[DFT-r2SCAN] BaPdAgSnGe in Imm2 (remark: without LO-TO splitting): highest zone-center phonon = 181 cm-1
[evGW@r2SCAN] rhombohedral KIrS2 in R3m, No. 160, under uniaxial strain of +3% in the [0001] direction, other dimensions fixed: calculated band gap = 2.3 eV
[DFT-PBEsol] Au2In2Sb in P-3m1, -1.5% uniaxial strain along [11-20] (remark: without LO-TO splitting): highest zone-center phonon = 139 cm-1
[DFT-r2SCAN] rhombohedral B7NP6 in R3, No. 146: hole mass (harmonic mean over directions) = 0.361 m_e
[PET-OMAD-S (machine-learned potential)] trigonal SrInP in P3m1, No. 156: bulk modulus = 41 GPa
[DFT-r2SCAN] tetragonal Mg2Y3Sc in P4/mmm, No. 123, +3% axial strain in the [100] direction: volume = 28 Å³/atom
[optB86b-vdW] monoclinic Mg2OsRuO8 in P2, No. 3: magnetic moment = 0.1 μB/atom
[HISS] InGa2AlN2Sb2 in Pm: density of states within about 0.2 eV of the Fermi level = 0.209 states/eV per atom
[DFT-r2SCAN] trigonal SnVAsO6 in P312, No. 149 (remark: not the ground state): density of states within about 0.2 eV of the Fermi level = 0.204 states/eV per atom, spin polarisation near the Fermi level = 94.77 %, largest spin moment on one atom = 1.542 μB
[SG4] tetragonal MgZnTe2 in I-42d, No. 122, under biaxial strain of -1% in the (110) plane: energy relative to the unstrained cell = 1.339 meV/atom, mean in-plane stress, positive in tension = -0.665 GPa
[DFT-PBEsol] tetragonal La2NiN2 in I4/mmm, No. 139 (remark: without LO-TO splitting): highest zone-center phonon = 570 cm-1
[DFT-HSE06] tetragonal TiRh4Al3 in I4/mmm, No. 139: lowest optical phonon at the zone centre (negative if imaginary) = 139.2 cm⁻¹